According to r2SCAN+rVV10, the (110) surface of IrCoGa2 [P4/mmm] (8.3 Å film) has a magnetic moment of 0.16 Bohr magnetons per atom.
At the PBEsol level, the (11-20) hexagonal Mn3N surface [P-6m2] (6.4 Å slab) (remark: doubtful) shows a magnetic moment of 0.60 Bohr magnetons per atom.
According to HSE06, the (1 0 0) tetragonal CaPdMnGe2 surface [I-4m2] (4.1 Å slab) has a magnetic moment of 0.87 Bohr magnetons per atom.
According to r2SCAN, the (3 1 1) L12 Ni3In surface (5.6 Å slab) has a magnetic moment of 0.35 Bohr magnetons per atom.
According to HSE06, the (110) surface of Fe2Co [I4/mmm] (5.9 Å film) (remark: doubtful: the cells may be in different spin or electronic states, so their differences needn't come from the stated change) has a magnetic moment of 2.62 Bohr magnetons per atom.
According to PBEsol, a (001) thin film of MnGaSn (approx. thickness 12 Å, Zn instead of the outermost Sn) has a magnetic moment of 0.70 Bohr magnetons per atom.
At the HSE06 level, the (1 1 0) tetragonal FeCo4 surface [I4/m] (4.4 Å slab) (remark: doubtful: the run may have ended in a false, metastable or unconverged electronic or spin state) shows a magnetic moment of 2.19 Bohr magnetons per atom.
According to r2SCAN+rVV10, the (1 1 1) L12 VPd3 surface (4.4 Å slab) has a magnetic moment of 0.55 Bohr magnetons per atom.
According to PBEsol, monoclinic W2Mo2Co [Cm] has a magnetic moment of 0.33 Bohr magnetons per atom.
According to PBEsol, the (1 1 0) tetragonal Zr3Fe surface [P4/mmm] (4.5 Å slab) (remark: doubtful) has a magnetic moment of 0.06 Bohr magnetons per atom.
At the MS1 level, a two-dimensional (2D) nanosheet of tetragonal UNI [P4/nmm] (2-layer-thick film) shows a magnetic moment of 0.67 Bohr magnetons per atom.
At the HSEsol level, monoclinic FeCoSb4 [P2/m] shows a magnetic moment of 0.24 Bohr magnetons per atom.